{"formula": "Ge7Si5", "sg": "Cm", "case": "(001)-plane biaxial strain: -3.6%", "xc": "DFT-PBEsol", "volume [Å³ per atom]": 20.6}
{"formula": "InAlPAs", "sg": "Pmm2", "xc": "DFT-r2SCAN", "volume [Å³ per atom]": 24.2}
{"formula": "NbVN2", "sg": "Cm", "xc": "DFT-PBEsol", "volume [Å³ per atom]": 9.6}
{"formula": "TaW3S8", "sg": "Imm2", "xc": "DFT (LDA)", "volume [Å³ per atom]": 17.1}
{"formula": "NbMo5N6", "sg": "C2/m", "case": "uniaxial strain ∥ [001]: +1.5%", "xc": "DFT-PBEsol", "volume [Å³ per atom]": 10.0}
{"formula": "Pd4SiGe3", "sg": "I4mm", "case": "-1.6% uniaxial strain along [100]", "xc": "PBE+rVV10L", "volume [Å³ per atom]": 15.4}
{"formula": "HZO", "sg": "Pmma", "xc": "DFT-PBEsol", "volume [Å³ per atom]": 20.7}
{"formula": "Sr2ZrRuO6", "sg": "I4/m", "case": "(001)-plane biaxial strain: -3%", "xc": "DFT-r2SCAN", "volume [Å³ per atom]": 12.5}